Simulation summary

Formula & System & Method & Remark & Longest Nb-C bond length within the adsorbate [Å] & Nb-H bond length within the adsorbate [Å] & C-H bond length within the adsorbate [Å] & Longest Nb-Cl bond length within the adsorbate [Å] \\
\hline
Nb(CH3)3Cl2 adsorbed on Si-terminated NbSi2(10-12) precovered with 9.8 H per nm² & 1.53 nm² cell & rev-vdW-DF2 & the layer rearranges into a higher form than its reference, and a lower one may exist & 2.60 & 2.20 & 1.14 & 2.62 \\